DFT results

Q: What does rev-vdW-DF2//r2SCAN+rVV10 give for the reaction O-H* + HfCl4 → O-HfCl3* + HCl (first ligand exchange) on α-quartz SiO2(0001) with 9.7 geminal silanols per nm² (cell cross-section 1.44 nm² parallel to the surface) (remark: r2SCAN+rVV10 missed its lab check on barriers; a higher saddle may lie on the way)?
A: The activation barrier (from the adsorbed state) is 0.63 eV, the transition-state energy (relative to the separated reactants) is -0.20 eV, the reverse barrier (from the adsorbed products) is 0.28 eV and the overall barrier (largest rise from any state to a later one, desorption included) is 0.66 eV.

Task: estimate the ωB97M-V//r2SCAN+rVV10 result for the etch step (*Si)3SiH + H2O(g) → (*Si)3Si(OH) + H2(g) (H2O replacing H) on Si(111) with one H on each top Si atom (simulation cell with a 1.15 nm² cross-section parallel to the surface) (remark: r2SCAN+rVV10 missed its lab check on barriers).
Answer: activation barrier (from the adsorbed state) 1.67 eV, transition-state energy (relative to the separated reactants) 1.57 eV, reverse barrier (from the adsorbed products) 2.15 eV and overall barrier (largest rise from any state to a later one, desorption included) 1.67 eV

Q: What does optB88-vdW//r2SCAN+rVV10 give for the reaction nPrCOOH → C4H7O2* + H* (by O-H scission, opening one of the surface's Si-N bonds; nPrCOOH = butanoic acid) on a-Si₃N₄ with 4.3 NH₂/nm² and 4.3 NH/nm² (cell footprint 1.16 nm²) (remark: r2SCAN+rVV10 missed its lab check on barriers; its edge-sharing tetrahedra may be unusually reactive; one patch of a glass that a learned potential made; the slab has a lower form)?
A: The activation barrier (from the adsorbed state) is 0.38 eV and the transition-state energy (relative to the separated reactants) is -0.80 eV.

Q: What does ωB97M-V//r2SCAN+rVV10 with a CCSD(T) cluster correction give for the etch step (*Ge)2(*SiH)GeH + H2O(g) + H2O(g) → (*Ge)2(*SiH)Ge(OH) + H2(g) + H2O(g) (H2O replacing H, with a second H2O as the proton's relay) on Si0.5Ge0.5(100)-(2×1), with one H on each dimer atom (1.22 nm² cell) (remark: r2SCAN+rVV10 missed its lab check on barriers; one random arrangement of the alloy)?
A: The activation barrier (from the adsorbed state) is 2.28 eV, the transition-state energy (relative to the separated reactants) is 1.64 eV, the reverse barrier (from the adsorbed products) is 2.13 eV and the overall barrier (largest rise from any state to a later one, desorption included) is 2.28 eV.

Task: estimate the r2SCAN+rVV10 result for the etch step (*Ge)3GeH + HBr(g) → (*Ge)2GeHBr + *GeH (HBr breaking the Ge-Ge back bond) on H-terminated Ge(111) (one H per surface Ge atom) (computational cell spanning 1.25 nm² in the surface plane) (remark: this method missed its lab check on barriers).
Answer: activation barrier (from the adsorbed state) 1.57 eV, transition-state energy (relative to the separated reactants) 1.42 eV, reverse barrier 1.22 eV and overall barrier (largest rise from any state to a later one) 1.57 eV

Q: What does r2SCAN+rVV10 give for the reaction Mo(C6H6)2 → Mo(C6H6)* + C6H6 at a full inhibitor layer of acetylacetone (enol) (bound by Hacac + OH* → C5H7O2* + H2O; 3.6 per nm²), less one molecule per cell, on amorphous Al₂O₃ with 7.2 OH/nm² (cell footprint 1.11 nm²) (remark: not checked against measurements; a lower path may exist; from a constrained structure, not a true saddle; one patch of a glass that a learned potential made; the constraint may raise the top; the slab has a lower form; the true top may be higher)?
A: The activation barrier (from the adsorbed state) is 2.36 eV.

Task: estimate the RPBE//r2SCAN+rVV10 result for the reaction aniline → C6H6N* + H* (by C-H scission) on bare Mo(110) (1.12 nm² cell) (remark: r2SCAN+rVV10 missed its lab check on barriers).
Answer: activation barrier (from the adsorbed state) 0.92 eV and transition-state energy (relative to the separated reactants) -0.36 eV